| Formula | Space group | Case | Functional | Energy of substitution [eV] |
|---|---|---|---|---|
| As3Ga5InSb3 | P3m1 | Se on the Sb site (site 2 of 3), site fraction 1/9 | MACE-MPA-0 (machine-learned potential) | -0.41 |